According to r2SCAN + spin-orbit coupling, electrons in Na2H4Te2O7 (space group P-1) has a Seebeck coefficient at 600 K (doping 1e+18 per cm³) of -729 μV/K, a Seebeck coefficient at 600 K (doping 1e+19 per cm³) of -531 μV/K, a Seebeck coefficient at 600 K (doping 1e+20 per cm³) of -333 μV/K and a Seebeck coefficient at 600 K (doping 1e+21 per cm³) of -140 μV/K.